magnesium monoxide (MgO), complex formed by Ti replacing Mg and a H interstitial defect, charge 0, spin 1/2, about Cs symmetry, nucleus: Ti with 1 H at 1.62 Å and 6 O at 2.15 to 2.18 Å, part of the defect and with the most spin by HSE06 hybrid DFT (remark: transition-metal guests' couplings missed their lab check; much of the isotropic part may be the PAW potential's error; the orbital term is left out, and may be large) => principal value of A(⁴⁷Ti) with the smallest magnitude 28.7 MHz, principal value of A(⁴⁷Ti) with the second-largest magnitude 29.6 MHz, principal titanium-47 hyperfine parameter of greatest magnitude 78.2 MHz, core-polarization (CP) term of the ⁴⁷Ti contact hyperfine interaction 58.8 MHz
rutile (titanium(IV) oxide), Ru replacing Ti, charge +2, spin 1, about C2 symmetry, nucleus: Ti with 6 O at 1.89 to 2.13 Å, 3.66 Å from the atom with the most spin, mean of 2 alike by HSE06 hybrid DFT (remark: hardly checked against measurements for such a metal) => principal value of A(⁴⁷Ti) with the smallest magnitude -1.00 MHz, principal value of A(⁴⁷Ti) with the second-largest magnitude -1.00 MHz, principal titanium-47 hyperfine parameter of greatest magnitude -1.72 MHz, core-polarization (CP) term of the ⁴⁷Ti contact hyperfine interaction 0.14 MHz